Calculations on a (11-20) slab of rhombohedral ordered PbSe0.5Te0.5 [#166] (6.7 Å film) with DFT-PBE (remark: doubtful: it includes the strain energy of another functional's geometry) yield a surface energy per unit area of 0.43 J m-2.
Calculations on a (0001) slab of rhombohedral LiFe6Ge4 [#166] (12.8 Å film) with MACE-MPA-0 (machine-learned potential) yield a surface energy per unit area of 1.42 J m-2.